Simulation summary

| formula | symmetry | case | functional | remark | result |
|---|---|---|---|---|---|
| BN | F-43m | Mg on B's site, charge +1, spin 1, about C3v symmetry, nucleus: N with 4 B at 1.55 to 1.57 Å, 2.37 Å from the atom with the most spin, mean of 6 alike | DD-PBE0 on HSE06 geometries | probably depends on the cell's size | a_iso(¹⁴N) 1.74 MHz; ¹⁴N anisotropic hyperfine constant b (A∥ = a + 2b) 1.79 MHz; ¹⁴N NQCC 0.38 MHz; ∫(ρ↑ − ρ↓) dV over the atom's Voronoi cell 0.057 electrons |
| wurtzite AlN | P63mc | Be on Al's site next to Be on Al's site, charge -1, spin 1/2, about Cs symmetry, nucleus: N with 4 Al at 1.88 to 1.91 Å, 2.89 Å from the atom with the most spin, mean of 2 alike | hybrid DFT (HSE06) | - | a_iso(¹⁴N) 3.44 MHz; ¹⁴N anisotropic hyperfine constant b (A∥ = a + 2b) 1.84 MHz; ¹⁴N NQCC 0.11 MHz; EFG asymmetry parameter η 0.41; ∫(ρ↑ − ρ↓) dV over the atom's Voronoi cell 0.031 electrons; spin-up minus spin-down s occupation in the atom's PAW sphere 0.002 electrons |
| wurtzite GaN | P63mc | Ca on Ga's site next to Cd on Ga's site, charge -1, spin 1/2, about Cs symmetry, nucleus: N with 2 Ga at 1.90 Å, 1 Cd at 2.18 Å and 1 Ca at 2.24 Å, with the most spin | PBEsol on HSE06 geometries | - | a_iso(¹⁴N) 14.4 MHz; ¹⁴N anisotropic hyperfine constant b (A∥ = a + 2b) 22.5 MHz; ¹⁴N NQCC 2.05 MHz; ∫(ρ↑ − ρ↓) dV over the atom's Voronoi cell 0.484 electrons |
| β-Si3N4 | P63/m, #176 | Ag_Si defect, charge -1, spin 1, about Cs symmetry, nucleus: N with 2 Si at 1.69 Å and 1 Ag at 2.03 Å, 2.03 Å from the atom with the most spin | r2SCAN on HSE06 geometries | in a test radical the isotropic part was over 25% off the all-electron value | a_iso(¹⁴N) 25.5 MHz; ¹⁴N anisotropic hyperfine constant b (A∥ = a + 2b) 6.86 MHz |
| C | Fd-3m | Be on C's site next to N on C's site, charge 0, spin 1/2, about Cs symmetry, nucleus: N with 3 C at 1.50 to 1.51 Å and 1 Be at 1.62 Å, part of the defect, 2.75 Å from the atom with the most spin | DD-PBE0 on HSE06 geometries | - | a_iso(¹⁴N) -1.41 MHz; ¹⁴N anisotropic hyperfine constant b (A∥ = a + 2b) 0.36 MHz; ¹⁴N NQCC -5.07 MHz; ∫(ρ↑ − ρ↓) dV over the atom's Voronoi cell 0.004 electrons |
| Si2N2O | Cmc21, #36 | Mn_Si defect, charge -1, spin 2, about C1 symmetry, nucleus: N with 2 Si at 1.67 Å and 1 Mn at 1.96 Å, 1.96 Å from the atom with the most spin | DD-PBE0 on HSE06 geometries | - | a_iso(¹⁴N) 3.61 MHz; ¹⁴N anisotropic hyperfine constant b (A∥ = a + 2b) 0.53 MHz; ¹⁴N NQCC -1.46 MHz; ∫(ρ↑ − ρ↓) dV over the atom's Voronoi cell 0.070 electrons |
| monoclinic ZrO2 | - | Cl_O–N_O pair, charge -1, spin 1/2, on the O site with 4 Zr at a mean 2.21 Å and the O site with 3 Zr at a mean 2.09 Å, about C1 symmetry, nucleus: N with 4 Zr at 2.13 to 2.24 Å, part of the defect, 4.81 Å from the atom with the most spin | hybrid DFT (HSE06) | - | a_iso(¹⁴N) -0.06 MHz; ¹⁴N anisotropic hyperfine constant b (A∥ = a + 2b) -0.02 MHz; ¹⁴N NQCC -0.74 MHz; EFG asymmetry parameter η 0.69; ∫(ρ↑ − ρ↓) dV over the atom's Voronoi cell 0.000 electrons |
| hafnon (HfSiO4) | - | N_O–Si_Hf pair, charge -2, spin 1/2, about C1 symmetry, nucleus: N with 2 Si at 1.65 to 1.68 Å and 1 Hf at 2.15 Å, part of the defect, 1.68 Å from the atom with the most spin | DD-PBE0 on HSE06 geometries | - | a_iso(¹⁴N) 23.9 MHz; ¹⁴N anisotropic hyperfine constant b (A∥ = a + 2b) 3.54 MHz; ∫(ρ↑ − ρ↓) dV over the atom's Voronoi cell 0.064 electrons |
| wurtzite ZnO | P63mc, #186 | N_O–Na_Zn pair, charge -1, spin 1/2, about C3v symmetry, nucleus: N with 3 Zn at 1.93 Å and 1 Na at 2.30 Å, part of the defect and with the most spin | hybrid DFT (HSE06) | - | a_iso(¹⁴N) 26.3 MHz; ¹⁴N anisotropic hyperfine constant b (A∥ = a + 2b) 38.5 MHz; ¹⁴N NQCC 5.17 MHz; EFG asymmetry parameter η 0.00; ∫(ρ↑ − ρ↓) dV over the atom's Voronoi cell 0.851 electrons; spin-up minus spin-down s occupation in the atom's PAW sphere 0.020 electrons |
| beta-Ga2O3 | - | N_O–Ga_i pair, charge +1, spin 1/2, on the O site with 3 Ga at a mean 1.87 Å, about Cs symmetry, nucleus: N with 4 Ga at 1.87 to 1.98 Å, part of the defect, 1.96 Å from the atom with the most spin | PBEsol on HSE06 geometries | this charge is never the stable one | a_iso(¹⁴N) 1.40 MHz; ¹⁴N anisotropic hyperfine constant b (A∥ = a + 2b) 0.18 MHz; ¹⁴N NQCC -1.25 MHz; ∫(ρ↑ − ρ↓) dV over the atom's Voronoi cell 0.001 electrons |